Calculated properties

With DFT-HSE06, we obtain for CuCd4 (I4/mmm) a calculated energy band gap of 0.00 eV.
With HSEsol, we obtain for W3TiSe4Te4 (Pmm2) a calculated energy band gap of 0.00 eV.
With DFT-r2SCAN, we obtain for Pb2AgYS4 (P2/m) a calculated energy band gap of 1.30 eV.
Calculations on SbNTe (P21/c) (+2% (001) biaxial strain) with DD-RSH-CAM+SOC yield a calculated energy band gap of 1.19 eV.
With HSEsol+SOC, we obtain for Ag2Ge4Sb5As (Cm) a calculated energy band gap of 0.00 eV.
With DFT-HSE06, we obtain for W2Ru3Pt3 (P-6m2) a calculated energy band gap of 0.00 eV.
Calculations on CaZrCl6 (Fm-3m) with GW (G0W0 from r²SCAN) yield a calculated energy band gap of 6.21 eV.
Calculations on Bi4As2Se3S (Cm) with GW (G0W0 from HSE06) (remark: doubtful: the step to a band edge, which was taken from another method's bands, may not hold here) yield a calculated energy band gap of 0.67 eV.
With WC, we obtain for VAu (Pmma) (on the lattice of VPt) a calculated energy band gap of 0.00 eV.
With HSE12, we obtain for TiSc2CaO6 (R3) a calculated energy band gap of 5.74 eV.
Calculations on polar orthorhombic hafnium oxide (Pca21) (ε_[001] = -3%, uniaxial) with DFT (LDA) yield a calculated energy band gap of 4.32 eV. Experiment gives unstrained HfO2 (amorphous) a band gap of 5.7 eV (electron energy loss spectroscopy).
With DFT-HSE06, we obtain for SrHN (I4mm) a calculated energy band gap of 3.00 eV.
Calculations on Pb3STeSe (C2/m) with vdW-DF-cx yield a calculated energy band gap of 0.46 eV.
With r²SCAN+SOC, we obtain for Pt2Te (P63/mmc) a calculated energy band gap of 0.00 eV.
With DFT-PBEsol, we obtain for Bi3Sn4Mg2As (Cm) a calculated energy band gap of 0.00 eV.
With DFT (LDA), we obtain for SiGe5O12 (P1) a calculated energy band gap of 3.65 eV.